Calculations on Ga5N4Sb [Imm2, no. 44] with PET-MAD-S 1.6 (machine-learned potential) yield a formation energy of -0.32 eV/atom.
With r²SCAN+D3(BJ), we obtain for CaZn4O5 [C2/m, no. 12] (remark: doubtful: it includes the strain energy of another functional's geometry) a formation energy of -1.88 eV/atom.
With GGA-PBEsol, we obtain for Ni2Sn3 [P63/mmc, no. 194] a formation energy of -0.27 eV/atom.
With r²SCAN, we obtain for Ba2Sr7CaMg2 [I4mm, no. 107] a formation energy of 0.00 eV/atom.
Calculations on YCoAl2 [Cmcm] with vdW-DF-cx (remark: doubtful: it includes the strain energy of another functional's geometry) yield a formation energy of -0.55 eV/atom.
Calculations on Sr2RuRhSi2 [P-4m2] with PET-MAD-S 1.6 (machine-learned potential) yield a formation energy of -0.76 eV/atom.
With r²SCAN, we obtain for Ba2LaTaO6 [P21/c, no. 14] a formation energy of -3.38 eV/atom.
Calculations on Ti3AuAl2 [P4/mmm, no. 123] with HSE yield a formation energy of -0.41 eV/atom.
Calculations on SrCaMgTe3 [C2/c, no. 15] with HSE yield a formation energy of -1.55 eV/atom.
With DFT-LDA, we obtain for Ag2InBSe4 [I-4, no. 82] (remark: doubtful: it includes the strain energy of another functional's geometry) a formation energy of -0.17 eV/atom.
With r²SCAN+D3(BJ)-ATM, we obtain for ordered In0.75Ga0.25 [Pm-3m, no. 221] a formation energy of 0.08 eV/atom.
With r²SCAN, we obtain for Ti3Al5 [Fmm2, no. 42] a formation energy of -0.23 eV/atom.
With rev-vdW-DF2, we obtain for BaMgZnSe3 [Cmcm] (remark: doubtful: it includes the strain energy of another functional's geometry) a formation energy of -1.36 eV/atom.
Calculations on MgGeN2 [I-42d, no. 122] with GGA-PBEsol yield a formation energy of -0.68 eV/atom.
Calculations on Zr2PdAs3 [P-4m2, no. 115] with PET-MAD-S 1.6 (machine-learned potential) yield a formation energy of -0.94 eV/atom.
With r²SCAN, we obtain for AgZr6Sn [P-6m2] a formation energy of -0.18 eV/atom.